{"compound": "BaGe4Si2", "space_group": "Cmcm, #63", "method": "r2SCAN+rVV10, from the Fermi surface", "average plasma frequency [eV]": 4.65}
{"compound": "La3Ac3B2N7", "space_group": "Cm, #8", "method": "r2SCAN+rVV10, from the Fermi surface", "average plasma frequency [eV]": 1.75}
{"compound": "Zr7P6Te2", "space_group": "P-3m1, #164", "method": "r2SCAN+rVV10, from the Fermi surface", "average plasma frequency [eV]": 3.57}
{"compound": "La6RuPt", "space_group": "P21/m", "method": "r2SCAN, from the Fermi surface", "average plasma frequency [eV]": 1.86}
{"compound": "In5N3", "space_group": "P3m1, #156", "method": "r2SCAN+rVV10, from the Fermi surface", "average plasma frequency [eV]": 3.75}
{"compound": "BaTaN2", "space_group": "P4/nmm, #129", "method": "r2SCAN+rVV10, from the Fermi surface", "average plasma frequency [eV]": 3.41}
{"compound": "Zr5P3Te4", "space_group": "P-3m1, #164", "method": "r2SCAN+rVV10, from the Fermi surface", "average plasma frequency [eV]": 3.01}
{"compound": "La4Ac2B2N7", "space_group": "C2/m, #12", "method": "PBEsol, from the Fermi surface", "average plasma frequency [eV]": 1.43}
{"compound": "BaTh2Pd3P3", "space_group": "P-6m2, #187", "method": "r2SCAN, from the Fermi surface", "average plasma frequency [eV]": 1.98}
{"compound": "Hf3P", "space_group": "I-4, #82", "method": "r2SCAN, from the Fermi surface", "average plasma frequency [eV]": 1.56}
{"compound": "LuCoRh2B2", "space_group": "Cmmm, #65", "method": "r2SCAN+rVV10, from the Fermi surface", "average plasma frequency [eV]": 4.20}
{"compound": "PbMo6S8", "space_group": "R-3", "method": "r2SCAN, from the Fermi surface", "average plasma frequency [eV]": 1.22}
{"compound": "ScZn3", "space_group": "P6_3/mmc, #194", "method": "r2SCAN+rVV10, from the Fermi surface", "average plasma frequency [eV]": 4.78}
{"compound": "CsPd4P2", "space_group": "Cmmm", "method": "PBE, from the Fermi surface", "average plasma frequency [eV]": 3.04}
{"compound": "gamma′-tetrairon mononitride", "space_group": "Pm-3m, #221", "method": "PBE, from the Fermi surface", "average plasma frequency [eV]": 3.75}
{"compound": "TiFe3", "space_group": "Fm-3m, #225", "method": "r2SCAN, from the Fermi surface", "average plasma frequency [eV]": 4.72}